Simulation summary

With GGA-PBEsol, we obtain for SnGeSi$_{6}$ (space group I$\bar{4}$) ((100) plane strained biaxially by +2.4%, remaining dimensions unchanged) a mean electron mass of 0.27 m_e.